Calculated properties

Ba$_8$Pd$_3$Cu [#166], In$_{\mathrm{Pd}}$ center, 1-in-6 replacement; r2SCAN; ΔE$_{sub}$ 1.10 eV
β-MoGe2 [I4/mmm], Nb substituting for Ge, 1 in 18; MACE-MPA-0 (machine-learned potential); ΔE$_{sub}$ 0.45 eV
NaCl-type GaTe, Bi$_{\mathrm{Ga}}$ center, 1-in-27 replacement; optB88-vdW (remark: doubtful: it includes the strain energy of another functional's geometry); ΔE$_{sub}$ 0.61 eV
AgCu$_2$ [#227], In$_{\mathrm{Ag}}$ center, 1-in-8 replacement; r2SCAN+SOC (remark: doubtful); ΔE$_{sub}$ -0.29 eV
delta-Sb$_2$Te, Se$_{\mathrm{Te}}$ center (6-fold site), 1-in-12 replacement; MACE-MPA-0 (machine-learned potential) (remark: doubtful: it includes the strain energy of another functional's geometry); ΔE$_{sub}$ -0.12 eV
Na$_2$TlInS$_4$ [#10], Zn$_{\mathrm{Tl}}$ center, 1-in-4 replacement; PET-OMat-S (machine-learned potential); ΔE$_{sub}$ -0.18 eV
MgCd$_3$S$_3$Se [#6], I$_{\mathrm{S}}$ center (site 3 of 3), 1-in-12 replacement; TM (remark: doubtful: it includes the strain energy of another functional's geometry); ΔE$_{sub}$ 1.47 eV
Y$_8$As$_4$P$_3$S [#166], Se$_{\mathrm{P}}$ center, 1-in-6 replacement; r2SCAN; ΔE$_{sub}$ -0.66 eV
HfPt$_2$NiSi$_4$ [#6], Au$_{\mathrm{Pt}}$ center (9-fold site), 1-in-8 replacement; r2SCAN+SOC (remark: doubtful: it includes the strain energy of another functional's geometry); ΔE$_{sub}$ 1.44 eV
MgLa$_2$Al [#123], Zn$_{\mathrm{Al}}$ center, 1-in-8 replacement; PET-OMat-S (machine-learned potential); ΔE$_{sub}$ 0.06 eV
Ag$_4$Zn [#12], Cu$_{\mathrm{Zn}}$ center, 1-in-7 replacement; vdW-DF2 (remark: doubtful: it includes the strain energy of another functional's geometry); ΔE$_{sub}$ 0.12 eV
CdZnTe2 [P3m1], V substituting for Zn, 1 in 9; PBEsol; ΔE$_{sub}$ 1.65 eV